First-principles data

Formula & Case & Method & Remark & log K value for the reaction at 25 °C \\
\hline
reaction [TiO(H$_{2}$O)$_{5}$]²⁺ + C$_{6}$H$_{6}$O$_{3}$ ⇌ [Ti(C$_{6}$H$_{5}$O$_{3}$)(OH)(H$_{2}$O)$_{3}$]²⁺ + 2 H$_{2}$O in aqueous solution & ligand, in any protonation state: maltolate & ωB97M-V/C-PCM//B3LYP-D4 with no outer waters & not checked against measurements, and ωB97M-V/SMD's mean absolute error on binding constants is 9.3 log units & 5.4 \\
substitution step from [Pt(OH)$_{4}$(H$_{2}$O)$_{2}$] + CH$_{3}$N$_{5}$ to [Pt(CH$_{3}$N$_{5}$)(OH)$_{4}$(H$_{2}$O)] + H$_{2}$O in water & ligand, in any protonation state: 5-aminotetrazolate & LC-ωPBE-D3(BJ)/SMD//B3LYP-D4 with no outer waters & not checked against measurements, and ωB97M-V/SMD's mean absolute error on binding constants is 9.3 log units & 9.6 \\
aqueous conversion of [Hf(OH)$_{4}$(H$_{2}$O)$_{2}$] and C$_{7}$H$_{5}$NO$_{4}$ into [Hf(C$_{7}$H$_{3}$NO$_{4}$)(OH)$_{2}$(H$_{2}$O)$_{2}$] with elimination of 2 H$_{2}$O & ligand, in any protonation state: dipicolinate & r2SCAN-D4/SMD//B3LYP-D4 with 12 explicit outer waters & not checked against measurements, and ωB97M-V/SMD's mean absolute error on binding constants is 2.5 log units & 19.9 \\
aqueous conversion of [Ta(C$_{5}$H$_{7}$O$_{2}$)(OH)$_{4}$] and C$_{5}$H$_{8}$O$_{2}$ into [TaO(C$_{5}$H$_{7}$O$_{2}$)$_{2}$(OH)] with elimination of 2 H$_{2}$O & ligand, in any protonation state: acetylacetonate & PBE0-D3(BJ)/SMD//B3LYP-D4 with no outer waters & not checked against measurements, and ωB97M-V/SMD's mean absolute error on binding constants is 9.3 log units & 2.9 \\
[Ge(OH)$_{6}$]²⁻(aq) + C$_{3}$H$_{6}$O$_{3}$(aq) ⇌ [Ge(C$_{3}$H$_{4}$O$_{3}$)(OH)$_{4}$]²⁻(aq) + 2 H$_{2}$O & ligand, in any protonation state: L-lactate & ωB97M-V/SMD//B3LYP-D4 with 12 explicit outer waters plus a DLPNO-CCSD(T) correction found without them & not checked against measurements, and ωB97M-V/SMD's mean absolute error on binding constants is 2.5 log units & 12.8 \\
the aqueous equilibrium [TiO(OH)4]²⁻ + C6H6O ⇌ [TiO(C6H5O)(OH)3]²⁻ + H2O & ligand, in any protonation state: phenolate & r2SCAN-D4/SMD//B3LYP-D4 with 12 explicit outer waters & not checked against measurements, and ωB97M-V/SMD's mean absolute error on binding constants is 2.5 log units & 1.6 \\
the aqueous equilibrium [TaO(OH)4(H2O)]⁻ + C6H5NO2 ⇌ [TaO(C6H4NO2)(OH)3]⁻ + 2 H2O & ligand, in any protonation state: picolinate & r2SCAN-D4/SMD//B3LYP-D4 with no outer waters & not checked against measurements, and ωB97M-V/SMD's mean absolute error on binding constants is 9.3 log units & 7.7 \\
aqueous equilibrium [MoO3(HPO4)]²⁻ + H3PO4 + H2O ⇌ [MoO2(HPO4)(H2PO4)(OH)(H2O)]²⁻ & ligand, in any protonation state: phosphate & r2SCAN-D4/SMD//B3LYP-D4 with no outer waters & not checked against measurements, and ωB97M-V/SMD's mean absolute error on binding constants is 9.3 log units & 5.4 \\
the aqueous equilibrium [Ta(C2O4)(OH)4]⁻ + C2H2O4 ⇌ [Ta(C2O4)2(OH)2(H2O)]⁻ + H2O & ligand, in any protonation state: oxalate & r2SCAN-D4/SMD//B3LYP-D4 with 12 explicit outer waters & not checked against measurements, and ωB97M-V/SMD's mean absolute error on binding constants is 2.5 log units & 3.7 \\
[Ge(OH)$_{6}$]²⁻(aq) + C$_{2}$H$_{6}$O$_{2}$(aq) ⇌ [Ge(C$_{2}$H$_{4}$O$_{2}$)(OH)$_{4}$]²⁻(aq) + 2 H$_{2}$O & ligand, in any protonation state: ethylene glycol & r2SCAN-D4/SMD//B3LYP-D4 with 12 explicit outer waters & not checked against measurements, and ωB97M-V/SMD's mean absolute error on binding constants is 2.5 log units & 3.3 \\
[Ti(H$_{3}$SiO$_{4}$)(OH)$_{5}$]²⁻(aq) + H$_{4}$SiO$_{4}$(aq) ⇌ [TiO(H$_{3}$SiO$_{4}$)$_{2}$(OH)$_{2}$]²⁻(aq) + 2 H$_{2}$O & ligand, in any protonation state: silicate & r2SCAN-D4/SMD//B3LYP-D4 with no outer waters & not checked against measurements, and ωB97M-V/SMD's mean absolute error on binding constants is 9.3 log units & 7.8 \\
[Ge(OH)$_{6}$]²⁻(aq) + C$_{2}$H$_{4}$O$_{3}$(aq) ⇌ [Ge(C$_{2}$H$_{2}$O$_{3}$)(OH)$_{4}$]²⁻(aq) + 2 H$_{2}$O & ligand, in any protonation state: glycolate & DLPNO-CCSD(T)/CBS//B3LYP-D4 plus ωB97M-V/SMD solvation with no outer waters & not checked against measurements, and ωB97M-V/SMD's mean absolute error on binding constants is 9.3 log units & 16.3 \\
[Hf(OH)$_{6}$]²⁻(aq) + C$_{2}$H$_{5}$NO$_{2}$(aq) ⇌ [Hf(C$_{2}$H$_{3}$NO$_{2}$)(OH)$_{4}$]²⁻(aq) + 2 H$_{2}$O & ligand, in any protonation state: acetohydroxamate & PBE0-D3(BJ)/SMD//B3LYP-D4 with 12 explicit outer waters & not checked against measurements, and ωB97M-V/SMD's mean absolute error on binding constants is 2.5 log units; a structure keeps a stray imaginary mode & 5.8 \\
the aqueous equilibrium [WO4]²⁻ + C6H6O ⇌ [WO3(C6H5O)(OH)]²⁻ & ligand, in any protonation state: phenolate & r2SCAN-D4/SMD//B3LYP-D4 with no outer waters & not checked against measurements, and ωB97M-V/SMD's mean absolute error on binding constants is 9.3 log units & -4.8 \\
the aqueous equilibrium [WO(OH)3(H2O)2] + C2H4O2 ⇌ [WO(C2H3O2)(OH)2(H2O)2] + H2O & ligand, in any protonation state: acetate & r2SCAN-D4/SMD//B3LYP-D4 with 12 explicit outer waters & not checked against measurements, and ωB97M-V/SMD's mean absolute error on binding constants is 2.5 log units & 2.0 \\
aqueous conversion of [Ru(OH)$_{4}$(H$_{2}$O)$_{2}$] and C$_{5}$H$_{8}$O$_{2}$ into [Ru(C$_{5}$H$_{7}$O$_{2}$)(OH)$_{3}$(H$_{2}$O)] with elimination of 2 H$_{2}$O & ligand, in any protonation state: acetylacetonate & r2SCAN-D4/SMD//B3LYP-D4 with no outer waters & not checked against measurements, and ωB97M-V/SMD's mean absolute error on binding constants is 9.3 log units & 11.5 \\